LaIrIn₂ (Cmcm), (001) surface, outermost layer In, subsurface LaIr by r2SCAN -> surface formation energy 1.13 J m⁻²
Ba₃Cr₂MoO₉ (P6₃/mmc), (10-10) surface, outermost layer 2 O, subsurface Ba₂Cr₂O₂ by r2SCAN+U -> surface formation energy 1.26 J m⁻²
CaZnO₂ (Pnma), (100) surface, outermost layer O, subsurface CaZn by r2SCAN -> surface formation energy 1.37 J m⁻²
NiAs-type titanium monosulfide, (10-10) surface, outermost layer S, subsurface 2 Ti by r2SCAN -> surface formation energy 1.17 J m⁻²
CaPt₄Au (F-43m), (100) surface, outermost layer half a layer of Au, subsurface 2 Pt by r2SCAN -> surface formation energy 1.45 J m⁻²
Heusler Ni2ZrGa (Fm-3m), (100) surface, ending in half a plane of Ni over ZrGa by r2SCAN -> surface formation energy 2.11 J m⁻²
Ce₅Tl₃ (I4/mcm), (101) surface, outermost layer Ce, subsurface Tl by r2SCAN -> surface formation energy 0.83 J m⁻²
PuIr2Si2 (P4/nmm), (100) surface, ending in PuIr2Si2 over PuIr2Si2 by r2SCAN -> surface formation energy 1.79 J m⁻²
ZrPdSi (Pnma), (001) surface, ending in Pd over Si by r2SCAN -> surface formation energy 2.11 J m⁻²
Ba₅LaO₆ (C2/m), (10-1) surface, outermost layer O, subsurface Ba₅LaO₄ by r2SCAN -> surface formation energy 0.41 J m⁻²
Eu₃Al₂As₄ (C2/c), (110) surface, outermost layer AlAs, subsurface Eu by r2SCAN+rVV10 -> surface formation energy 0.93 J m⁻²
ordered TiGe₀.₂₅Si₀.₇₅ (P2₁/m), (100) surface, outermost layer 2 Ti, subsurface GeSi by r2SCAN -> surface formation energy 1.80 J m⁻²